DFT results

Cu$_{2}$O(100) with a bridging OH density of 5.6 nm⁻², as a model of the native oxide on Cu, bis(ethylcyclopentadienyl)ruthenium adsorbed on a full inhibitor layer of aniline (bound by aniline + OH* → C6H6N* + H2O; 4.2 per nm²), less one molecule per cell,, 1.43 nm² periodic slab model / transition-state theory on HSE06-D3(BJ)//r²SCAN+rVV10 (remark: not checked against measurements; with estimated vibrations) / Arrhenius activation energy of molecular desorption (250 °C) 0.74 eV / log10 of the rate constant of molecular desorption in s⁻¹ (150 °C) 9.4 / log10 of the rate constant of molecular desorption in s⁻¹ (250 °C) 11.1 / log10 of the rate constant of molecular desorption in s⁻¹ (350 °C) 12.3
amorphous Al2O3 with 7.2 OH per nm², 1-hexene adsorbed, 1.11 nm² cell / transition-state theory on ωB97M-V//r²SCAN+rVV10 (remark: not checked against measurements; one patch of a glass that a learned potential made; the slab has a lower form) / Arrhenius activation energy of molecular desorption (250 °C) 0.68 eV / log10 of the rate constant of molecular desorption in s⁻¹ (150 °C) 8.8 / log10 of the rate constant of molecular desorption in s⁻¹ (250 °C) 10.3 / log10 of the rate constant of molecular desorption in s⁻¹ (350 °C) 11.4 / log10 of the rate constant of molecular desorption in s⁻¹ (450 °C) 12.1
non-crystalline RuO$_{2}$ skin on Ru(0001) carrying 3.8 OH groups per nm² (native oxide of ruthenium, modelled), butylphosphonic acid adsorbed, 1.57 nm² periodic slab model / transition-state theory on optB88-vdW//r²SCAN+rVV10 (remark: not checked against measurements; a lower, reacted state exists; its electronic state is in doubt; one patch of a glass that a learned potential made) / Arrhenius activation energy of molecular desorption (250 °C) 2.02 eV / log10 of the rate constant of molecular desorption in s⁻¹ (150 °C) -3.3 / log10 of the rate constant of molecular desorption in s⁻¹ (250 °C) 1.3 / log10 of the rate constant of molecular desorption in s⁻¹ (350 °C) 4.4 / log10 of the rate constant of molecular desorption in s⁻¹ (450 °C) 6.6
a-SiO$_{2}$ with an OH site density of 4.1 sites/nm², triethylaluminium adsorbed, 1.45 nm² periodic slab model / transition-state theory on HSE06-D3(BJ)//r²SCAN+rVV10 (remark: not checked against measurements; one patch of a glass that a learned potential made; the slab has a lower form) / Arrhenius activation energy of molecular desorption (250 °C) 1.15 eV / log10 of the rate constant of molecular desorption in s⁻¹ (150 °C) 6.1 / log10 of the rate constant of molecular desorption in s⁻¹ (250 °C) 8.7 / log10 of the rate constant of molecular desorption in s⁻¹ (350 °C) 10.5 / log10 of the rate constant of molecular desorption in s⁻¹ (450 °C) 11.7
bare Ru(0001), methoxo(methyl)bis(methylcyclopentadienyl)hafnium adsorbed on a full inhibitor layer of pyridine (bound by pyridine → pyridine*; 2.5 per nm²), 1.57 nm² cell / transition-state theory on r²SCAN+rVV10 (remark: not checked against measurements; with estimated vibrations) / Arrhenius activation energy of molecular desorption (250 °C) 0.80 eV / log10 of the prefactor of molecular desorption in s⁻¹ (250 °C) 18.8 / log10 of the rate constant of molecular desorption in s⁻¹ (150 °C) 9.2 / log10 of the rate constant of molecular desorption in s⁻¹ (250 °C) 11.0 / log10 of the rate constant of molecular desorption in s⁻¹ (350 °C) 12.2
bare W(110), HfCl4 adsorbed on a full inhibitor layer of butanethiol (bound by BuSH → C4H9* + S* + ½ H2; 2.7 per nm²), 1.48 nm² cell / transition-state theory on r²SCAN+rVV10 (remark: not checked against measurements; with estimated vibrations) / Arrhenius activation energy of molecular desorption (250 °C) 0.48 eV / log10 of the prefactor of molecular desorption in s⁻¹ (250 °C) 16.5 / log10 of the rate constant of molecular desorption in s⁻¹ (150 °C) 10.7 / log10 of the rate constant of molecular desorption in s⁻¹ (250 °C) 11.8 / log10 of the rate constant of molecular desorption in s⁻¹ (350 °C) 12.5
β-phase Si$_{3}$N$_{4}$(0001) covered by 6.0 OH and 6.0 NH per nm², HfCl4 adsorbed on a full inhibitor layer of bis(dimethylamino)dimethylsilane (bound by SiMe2(NMe2)2 + H* → SiC4H12N* + C2H7N; 2.0 per nm²), 1.50 nm² periodic slab model / transition-state theory on rev-vdW-DF2//r²SCAN+rVV10 (remark: not checked against measurements; the slab has a lower form; with estimated vibrations) / Arrhenius activation energy of molecular desorption (250 °C) 0.66 eV / log10 of the rate constant of molecular desorption in s⁻¹ (150 °C) 10.2 / log10 of the rate constant of molecular desorption in s⁻¹ (250 °C) 11.7 / log10 of the rate constant of molecular desorption in s⁻¹ (350 °C) 12.7
bare Mo(110) surface, bis(cyclopentadienyl)dihydridomolybdenum adsorbed on a full inhibitor layer of acetic acid (bound by AcOH → C2H3O* + O* + ½ H2; 3.9 per nm²), less one molecule per cell,, 1.54 nm² periodic slab model / transition-state theory on r²SCAN+rVV10 (remark: not checked against measurements; with estimated vibrations) / Arrhenius activation energy of molecular desorption (250 °C) 1.36 eV / log10 of the prefactor of molecular desorption in s⁻¹ (250 °C) 18.5 / log10 of the rate constant of molecular desorption in s⁻¹ (150 °C) 2.2 / log10 of the rate constant of molecular desorption in s⁻¹ (250 °C) 5.4 / log10 of the rate constant of molecular desorption in s⁻¹ (350 °C) 7.4
bare TiN(100) slab, diethylzinc adsorbed, 1.16 nm² periodic slab model / transition-state theory on r²SCAN+rVV10 (remark: not checked against measurements) / Arrhenius activation energy of molecular desorption (250 °C) 1.19 eV / log10 of the prefactor of molecular desorption in s⁻¹ (250 °C) 17.3 / log10 of the rate constant of molecular desorption in s⁻¹ (150 °C) 3.1 / log10 of the rate constant of molecular desorption in s⁻¹ (250 °C) 5.9 / log10 of the rate constant of molecular desorption in s⁻¹ (350 °C) 7.7 / log10 of the rate constant of molecular desorption in s⁻¹ (450 °C) 9.0
a-Ta$_{2}$O$_{5}$ with an OH site density of 4.7 sites/nm², tricarbonyl(trimethylenemethane)ruthenium adsorbed on a full inhibitor layer of acetic acid (bound by AcOH + OH* → C2H3O2* + H2O; 3.9 per nm²), less one molecule per cell,, 1.27 nm² periodic slab model / transition-state theory on r²SCAN+rVV10 (remark: not checked against measurements; one patch of a glass that a learned potential made; the slab has a lower form; with estimated vibrations) / Arrhenius activation energy of molecular desorption (250 °C) 1.04 eV / log10 of the prefactor of molecular desorption in s⁻¹ (250 °C) 17.6 / log10 of the rate constant of molecular desorption in s⁻¹ (150 °C) 5.1 / log10 of the rate constant of molecular desorption in s⁻¹ (250 °C) 7.5 / log10 of the rate constant of molecular desorption in s⁻¹ (350 °C) 9.1
bare Cu(111) surface, RuO4 adsorbed on a full inhibitor layer of hexanethiol (bound by HexSH → C6H13S* + ½ H2; 6.1 per nm²), 1.48 nm² periodic slab model / transition-state theory on r²SCAN+rVV10 (remark: not checked against measurements; the adsorbed precursor has a lower state, perhaps behind a barrier; with estimated vibrations) / Arrhenius activation energy of molecular desorption (250 °C) 0.69 eV / log10 of the prefactor of molecular desorption in s⁻¹ (250 °C) 15.4 / log10 of the rate constant of molecular desorption in s⁻¹ (150 °C) 7.2 / log10 of the rate constant of molecular desorption in s⁻¹ (250 °C) 8.8 / log10 of the rate constant of molecular desorption in s⁻¹ (350 °C) 9.8
a-HfO$_{2}$ with an OH site density of 6.7 sites/nm², HfCl4 adsorbed on a full inhibitor layer of butanethiol (bound by BuSH + OH* → C4H9S* + H2O; 3.3 per nm²), 1.19 nm² periodic slab model / transition-state theory on r²SCAN+rVV10 (remark: not checked against measurements; one patch of a glass that a learned potential made; with estimated vibrations) / Arrhenius activation energy of molecular desorption (250 °C) 1.48 eV / log10 of the prefactor of molecular desorption in s⁻¹ (250 °C) 18.2 / log10 of the rate constant of molecular desorption in s⁻¹ (150 °C) 0.5 / log10 of the rate constant of molecular desorption in s⁻¹ (250 °C) 3.9 / log10 of the rate constant of molecular desorption in s⁻¹ (350 °C) 6.2
clean TiSi$_{2}$(001) with the C54 structure, HfCl4 adsorbed on a full inhibitor layer of butylphosphonic acid (bound by BuPO3H2 → PC4H10O3* + H*; 3.8 per nm²), 1.57 nm² periodic slab model / transition-state theory on optB88-vdW//r²SCAN+rVV10 (remark: not checked against measurements; the slab has a lower form; with estimated vibrations) / Arrhenius activation energy of molecular desorption (250 °C) 1.29 eV / log10 of the rate constant of molecular desorption in s⁻¹ (150 °C) 2.2 / log10 of the rate constant of molecular desorption in s⁻¹ (250 °C) 5.2 / log10 of the rate constant of molecular desorption in s⁻¹ (350 °C) 7.2
hydroxylated monoclinic ZrO$_{2}$($\bar{1}$11) facet bearing 4.5 bridging OH groups per square nanometer, trimethoxy(propyl)silane adsorbed, 1.33 nm² periodic slab model / transition-state theory on ωB97M-V//r²SCAN+rVV10 (remark: not checked against measurements; includes a rearrangement of the surface) / Arrhenius activation energy of molecular desorption (250 °C) 2.25 eV / log10 of the rate constant of molecular desorption in s⁻¹ (150 °C) -3.2 / log10 of the rate constant of molecular desorption in s⁻¹ (250 °C) 1.9 / log10 of the rate constant of molecular desorption in s⁻¹ (350 °C) 5.4 / log10 of the rate constant of molecular desorption in s⁻¹ (450 °C) 7.9
(0001) surface of wurtzite CoO bearing 5.7 bridging OH groups per square nanometre, representing cobalt native oxide, pyridine adsorbed, 1.40 nm² periodic slab model / transition-state theory on HSE06-D3(BJ)//r²SCAN+rVV10 (remark: not checked against measurements; includes a rearrangement of the surface) / Arrhenius activation energy of molecular desorption (250 °C) 0.93 eV / log10 of the rate constant of molecular desorption in s⁻¹ (150 °C) 5.7 / log10 of the rate constant of molecular desorption in s⁻¹ (250 °C) 7.8 / log10 of the rate constant of molecular desorption in s⁻¹ (350 °C) 9.2 / log10 of the rate constant of molecular desorption in s⁻¹ (450 °C) 10.3
AlN(0001), with NH2 on three in four of the top Al atoms and NH3 on the rest, bis(cyclopentadienyl)dimethylhafnium adsorbed, 1.00 nm² cell / transition-state theory on ωB97M-V//r²SCAN+rVV10 (remark: not checked against measurements; the polar slab has an unscreened field) / Arrhenius activation energy of molecular desorption (250 °C) 0.69 eV / log10 of the rate constant of molecular desorption in s⁻¹ (150 °C) 9.0 / log10 of the rate constant of molecular desorption in s⁻¹ (250 °C) 10.6 / log10 of the rate constant of molecular desorption in s⁻¹ (350 °C) 11.6 / log10 of the rate constant of molecular desorption in s⁻¹ (450 °C) 12.4
amorphous WO$_{3}$ slab with a surface OH density of 4.1 per nm², modeling the native oxide on tungsten, butanal adsorbed, 1.46 nm² periodic slab model / transition-state theory on HSE06-D3(BJ)//r²SCAN+rVV10 (remark: not checked against measurements; one patch of a glass that a learned potential made) / Arrhenius activation energy of molecular desorption (250 °C) 0.87 eV / log10 of the rate constant of molecular desorption in s⁻¹ (150 °C) 6.9 / log10 of the rate constant of molecular desorption in s⁻¹ (250 °C) 8.9 / log10 of the rate constant of molecular desorption in s⁻¹ (350 °C) 10.3 / log10 of the rate constant of molecular desorption in s⁻¹ (450 °C) 11.2